According to r2SCAN molecular dynamics, one impact of a neutral 14 eV Ar atom on graphite cut parallel to the (0001) plane (45° off-normal incidence, aimed along a line 2.00 Å from one top-layer C atom and 1.01 Å from another, substrate temperature 0 K) (remark: one trajectory, not a mean) has a kinetic energy of the atoms that stay (at the run's end, after 174 fs) of 4.18 eV, a gain in potential energy (at the run's end, after 174 fs) of 2.26 eV and an energy carried off by the damping that stands for the surrounding solid (at the run's end, after 174 fs) of 1.37 eV.